DFT results

1. cubic Be₄IrIn (F4̄3m, cubic): PET-OMAD-S (machine-learned potential) longitudinal wave speed cL in a polycrystal 5.690 km/s, polycrystalline shear wave velocity 3.293 km/s, θD from elastic constants 495.7 K